Simulation summary

With r2SCAN, we obtain for a (110) slab of Fe$_{3}$Al$_{5}$ (space group P4/mmm) (film thickness 6.2 Å) (remark: doubtful) a specific surface energy of 1.74 J/m².

Calculations on a (11$\bar{2}$0) slab of Mn$_{2}$ZnC (space group R$\bar{3}$m) (film thickness 7.0 Å) with r2SCAN (remark: doubtful) yield a specific surface energy of 2.03 J/m².

With r2SCAN, we obtain for the (11-20) surface of RbY2TlS4 (space group P-6m2) (10.0 Å film) a specific surface energy of 0.68 J/m².

With PBEsol, we obtain for a (100) slab of Sc$_{2}$MoSi$_{2}$ (space group P4/mbm) (film thickness 10.0 Å) a specific surface energy of 2.41 J/m².

With LDA, we obtain for a (010) slab of arsenopyrite-type FeAsSe (film thickness 8.7 Å) (remark: doubtful: it includes the strain energy of another functional's geometry) a specific surface energy of 1.64 J/m².

With PBEsol, we obtain for the (001) surface of Ti5Nb2 (space group C2/c) (5.4 Å film) (remark: doubtful: the cells may differ in a second way, such as a distortion that only some of them made, so their differences needn't come from the stated change) a specific surface energy of 2.21 J/m².

Calculations on the (001) surface of TiW2 (space group I4/mmm) (4.7 Å film) with WC (remark: doubtful: it includes the strain energy of another functional's geometry) yield a specific surface energy of 4.12 J/m².

Calculations on a (11$\bar{2}$0) slab of Co$_{2}$AgCu (space group R$\bar{3}$m) (film thickness 5.2 Å) with HSE06 (remark: doubtful: it includes the strain energy of another functional's geometry) yield a specific surface energy of 1.01 J/m².